Q: What does DD-r2SCANH give for a neutral K vacancy in Rb3KAu2Sb2 (space group Pm) (32-atom cell)?
A: The maximum local spin moment is 0.191 Bohr magnetons.

Q: What does DFT-HSE06 give for Cs2IrOCl5 (space group Cmcm)?
A: The maximum local spin moment is 0.872 Bohr magnetons.